First-principles data

| crystal | symmetry | method | result |
|---|---|---|---|
| Y2AlGe2 | P4/mbm | DFT (r2SCAN) | shortest Ge–Ge bond length 2.54 Å; Al–Ge nearest-neighbor distance 2.74 Å; Y–Ge nearest-neighbor distance 2.89 Å |
| orthorhombic ZrPtSb | Pnma, No. 62 | DFT (r2SCAN) | formation energy -0.8 eV per atom |
| orthorhombic Ca3SnF2 | Cmcm, No. 63 | DFT (r2SCAN) | a-axis hole effective mass 0.66 m_0; mh* along c 2.7 m_0; mh* (∥ b) 12 m_0 |
| monoclinic K2PbPuCl8 | P2/m, No. 10 | r²SCAN+U | energy above hull (E_hull) 65 meV per atom; theoretical density 3.30 g cm⁻³ |